Calculated properties

Task: estimate the r2SCAN, with a core hole result for SbTe3 (space group R-3m) (element: Te).
Answer: mean Te 3d5/2 core-level binding energy from core-hole calculations 572.70 eV and range of Te 3d5/2 core-level binding energies across sites 1.80 eV